Simulation summary

Ga1 In1 Lu4 N6 (space group #10) by PBEsol -> bulk modulus 187 GPa
Au4 W1 (space group #166) by optB88-vdW -> lowest optical phonon at the zone centre (negative if imaginary) 23.62 cm⁻¹
CrB-type ZrNi by PET-OMAD-S (machine-learned potential) -> bulk modulus 132 GPa
Ba2 Nb2 O7 (space group #12) by PBEsol -> hole mass (harmonic mean over directions) 2.590 m_e, shear modulus (Hill average) 15.46 GPa, Young's modulus (Hill average) 42.30 GPa, Poisson's ratio (Hill average) 0.368, longitudinal speed of sound in a polycrystal 4.140 km/s
Ga1 In1 O7 Zn4 (space group #194), [1-100] axis strained uniaxially by +2% by RS-DDH -> calculated smallest direct gap 3.363 eV
Ir1 K1 Se2 (space group #166) by PBEsol -> hole mass (harmonic mean over directions) 0.798 m_e, shear modulus (Hill average) 34.34 GPa, Young's modulus (Hill average) 86.93 GPa, elastic constant C11 151.3 GPa, elastic constant C12 45.25 GPa
indium phosphide (InP), [110] axis strained uniaxially by +1.6% by HSE06 -> calculated band gap 1.27 eV [expt.: unstrained InP (sphalerite, F-43m): band gap 1.35 eV (at Γ)]
Co2AuCu (space group P4/mmm) by r2SCAN-L -> density of states within about 0.2 eV of the Fermi level 0.733 states/eV per atom, mean Fermi velocity 3.256 10⁵ m/s, spin polarisation near the Fermi level -64.00 %, largest spin moment on one atom 1.846 μB